Simulation summary

compound  symmetry  case  functional  remark  result
adsorbed SiH2F2 on the Ni-terminated (100) surface of δ-Ni2Si (axis convention b < a < c)  -  -  rev-vdW-DF2  -  ΔZPE of adsorption -0.03 eV; net charge of the adsorbed species by Bader analysis -0.07 e; change in work function due to adsorption of one adsorbate per 1.05 nm² 0.63 eV; highest unscaled harmonic adsorbate frequency ω_max 1803 cm-1
methylated amorphous SiO2 with 2.8 Si-CH3/nm² and 1.4 OH/nm² (model of SiOCH)  -  reaction O-H* + Ru(acac)3 → O-Ru(acac)2* + Hacac (Ru(acac)3 = tris(acetylacetonato)ruthenium) at a full inhibitor layer of bis(dimethylamino)dimethylsilane (bound by SiMe2(NMe2)2 + H* → SiC4H12N* + C2H7N; 0.7 per nm²), 1.45 nm² cell, gas at 10 Pa  transition-state theory on rev-vdW-DF2//r2SCAN+rVV10  not checked against measurements; one patch of a glass that a learned potential made; the slab may have a lower form; with estimated vibrations  log10 kr (reverse reaction, kr in s⁻¹) at 250 °C 8.3; base-10 logarithm of the reactive sticking coefficient, 250 °C -24.9
Gd-doped wurtzite GaN with Gd on 8.33% of cation sites  -  (0001) film at -1% biaxial strain, one quasi-random Ga44Gd4N48 cell  LDA  not checked against measurements  a-axis lattice constant 3.177 Å; lattice constant c 5.216 Å
Cl-passivated Ge(111)  -  reaction SiH2Cl2(g) + Cl* → H* + SiHCl3(g) (exchange with a surface group; the two bonds swap partners) at a surface Ge atom, 1.25 nm² cell  RPBE//r2SCAN+rVV10  not checked against measurements  forward reaction barrier from the adsorbed state 2.39 eV; saddle-point energy relative to the separated reactants 2.54 eV; energy barrier of the reverse surface reaction, from adsorbed products 2.82 eV; overall activation energy, largest rise from any state to a later one, with desorption included 2.54 eV
gas-phase dissociative ionization e⁻ + AlH3(PMe3) → AlH3 + PMe3⁺ + 2 e⁻  -  -  B2GP-PLYP-D3(BJ)//ωB97X-D3(BJ)  not checked against measurements  minimum energy thermochemically required for the reaction at 0 K 8.81 eV
clean copper (100) surface  -  ordered monolayer of the carboxylic acid C3H6O2 (R-COOH → RCOO* + ½ H2, R = ethyl), 4.51 molecules per nm², 2 per cell  optB88-vdW on rev-vdW-DF2 geometries  this kind of calculation missed its lab check; such changes were mostly too negative; noisy by about 0.05 eV  Φ_coated − Φ_uncoated -0.80 eV
(0001) surface of ruthenium with all fcc hollow sites occupied by hydrogen atoms  -  reaction BuSH → SH* + C4H9* (BuSH = butanethiol), 1.01 nm² cell  r2SCAN+rVV10  -  dTS(C–S) of the bond cleaved in the reaction 2.68 Å; lower limit on the imaginary-mode wavenumber at the TS 99 cm-1
Sn5Li13  P-3m1, trigonal  r2SCAN structure  PBEsol  -  Fermi velocity averaged over the Fermi surface 7.70 ×10⁵ m/s
iridium monosilicide  Pnma, orthorhombic  freestanding 0.42-nm-diameter nanowire oriented along the [001] direction, 6 atoms per repeat, as Ir3Si3  r2SCAN  not checked against measurements; partly reconstructed from the ideal cut; magnetic here, unlike the bulk, perhaps spuriously  E − E_bulk per atom at 0 K 1.923 eV per atom; excess energy per unit nominal surface area at 0 K 2.26 J/m2
monoclinic zirconium oxide  -  substitutional Al impurity at the Zr site (AlZr), charge +1, spin 1, about C1 symmetry, nucleus: O with 1 Al at 1.98 Å and 3 Zr at 2.20 to 2.64 Å, 3.05 Å from the atom with the most spin  HSE06  a lower, rearranged state exists  ¹⁷O HFC principal value Aii (lowest in magnitude) -0.22 MHz; intermediate-magnitude principal value of the ¹⁷O hyperfine tensor -0.89 MHz; ¹⁷O principal hyperfine coupling constant (largest in magnitude) -21.6 MHz; core spin-polarisation contribution to A_iso(¹⁷O) 6.04 MHz
Cl_O in amorphous In-Zn oxide (In:Zn = 1:5)  -  at an O site originally bonded to Zn at 1.96 Å, Zn at 1.99 Å, Zn at 2.01 Å, Zn at 2.09 Å  HSE06  a learned potential made the glass; not checked against measurements; one site in one model; the ion has left its site, so it's more like an interstitial near a neutral vacancy; includes a lasting rearrangement of the glass  Ec − ε(−/+) -1.04 eV
Mo–ligand bond scission in Mo(CH3C(O)CHC(CH2)O)(acac)* yielding Mo(acac)* + CH3C(O)CHC(CH2)O* on Mo(321)  -  acac: acetylacetonate  rev-vdW-DF2  this method missed its lab check; the barrier may be too low, as DFT didn't follow the whole path  forward activation barrier from the adsorbed reactant 1.71 eV
TS2 structure on the Ga–As cleavage pathway of Ga(OH)2(H2O)-AsH2 (a molecular model of GaAs) reacting with H3PO4 in water  -  6 further explicit waters, etchant at 1 mol/L, a path on which the metal first binds the new group; at this point: H transfer  ωB97M-V/SMD//B3LYP-D4  -  Ga-As Wiberg bond order (bond to the leaving group) 0.84; charge of the central Ga in Knizia's intrinsic atomic orbital scheme 1.11 e; q_IAO(leaving As) 0.16 e
interstitial H at the (112)[1-10] symmetric tilt grain boundary in C11b MoSi2  -  one solute atom per 0.82 nm²  r2SCAN  not checked against measurements  ΔW_sep per solute atom (Rice-Wang), solute at the most stable site of either fracture surface, negative for embrittlement -0.52 eV; W_sep(segregated) − W_sep(clean), solute at the lowest-energy site on either fracture surface -0.10 J/m2; surface segregation energy from an interstitial site in bulk MoSi2, solute at its most stable site on either fracture surface (negative if bound) -1.47 eV
gas-phase dissociative electron attachment e⁻ + GeMe(OMe)3 → GeMe(OMe)2 + OCH3⁻  -  -  ωB97M-V//ωB97X-D3(BJ)  not checked against measurements  minimum energy thermochemically required for the reaction at 0 K 2.45 eV
V–Lu pair (neutral atoms, isolated)  -  lowest electronic state found, relative to the separate atoms  scalar-relativistic Hartree-Fock  not checked against measurements  pair potential V(r) at r = 0.3 Å 9122.3 eV; pair potential V(r) at r = 0.35 Å 6065.5 eV; pair potential V(r) at r = 0.4 Å 4121.5 eV; pair potential V(r) at r = 0.45 Å 2855.2 eV; pair potential V(r) at r = 0.5 Å 2030.8 eV; pair potential V(r) at r = 0.6 Å 1099.4 eV